Task: estimate the HSE06 on r²SCAN geometries result for an In atom (bonded to 4 O and 1 H; to 5 O without the defect; 2.00 Å from the defect) at an O vacancy holding one H (charge +1; as H on metal; the missing O was bonded to 3 In and 1 Zn; nearest metals Zn at 1.8 Å, In at 2.1 Å, In at 2.4 Å, In at 2.5 Å and Ga at 3.6 Å) in amorphous InGaZnO4 (remark: such values missed their lab check, which had only other elements; a learned potential made the glass; the sign means little, as η is near 1).
Answer: quadrupole coupling C_Q of ¹¹⁵In -267 MHz